Calculations on tetragonal (P42/nmc) HfO2 with Y on 9.38% of the cation sites and P on 9.38% of the cation sites (stress-free, one quasi-random Hf26Y3P3O64 cell) with r²SCAN+rVV10 (remark: the tetragonal cell is distorted, and is tetragonal only on average) yield a density of 9.347 g/cc.

Calculations on tetragonal (P42/nmc) Hf0.5Zr0.5O2 with Ti on 6.25% of the cation sites (clamped to the polar phase's (001) plane at -1% biaxial strain, in its own lowest orientation, one quasi-random Hf15Zr15Ti2O64 cell) with r²SCAN+rVV10 yield a density of 8.173 g/cc and an effective IR-active phonon frequency of 209 cm⁻¹.

Calculations on solid Zr(C17H33N2Si2)(Me) (C17H33N2Si2 has SMILES CC(C)(C)[N-][Si](C)(C)c1ccc[c-]1[Si](C)(C)[N-]C(C)(C)C) (4 formula units per primitive cell of the P21/c molecular crystal) with rev-vdW-DF2 yield a density of 1.320 g/cc and a lattice constant along the unique axis of 12.909 Å.

With r²SCAN+rVV10, we obtain for tetragonal (P42/nmc) HfO2 with Sn on 6.25% of the cation sites and uncompensated vacancies on 3.12% of the O sites (stress-free, one quasi-random Hf30Sn2O62 cell) (remark: the tetragonal cell is distorted, and is tetragonal only on average) a density of 10.285 g/cc.

With rev-vdW-DF2, we obtain for Ga(C₇H₁₃N)(N₃)H₂(cr) (SMILES code C₁CN₂CCC₁CC₂ for C₇H₁₃N) (molecular crystal, sp. gr. P21/c, Z_prim = 8, one ordered configuration of the disordered crystal) a density of 1.542 g/cc and a lattice constant along the unique axis of 22.428 Å.

Calculations on wurtzite AlN with Y on 25% of the cation sites, with the dopants filling whole columns along c (stress-free, Al36Y12N48 cell) with r²SCAN+rVV10 yield a density of 3.933 g/cc, an effective polar phonon frequency (⊥ c) of 560 cm⁻¹ and a c-axis effective polar phonon wavenumber of 483 cm⁻¹.

With PBEsol, we obtain for amorphous-phase Ru₄₅Ta₃₀C₂₅ (prepared by the melt-quenching technique) (remark: a learned potential made the glass) a density of 13.2 g/cc.

With r²SCAN+rVV10, we obtain for charge-compensated Lu-doped tetragonal ZrO₂ (P42/nmc) with Lu on 18.8% of cation sites and vacancies on 4.69% of O sites (relaxed lattice parameters and positions (zero stress), one Zr₂₆Lu₆O₆₁ SQS, no configurational averaging) (remark: nearer to cubic than to tetragonal) a density of 6.776 g/cc and an effective IR-active phonon frequency of 237 cm⁻¹.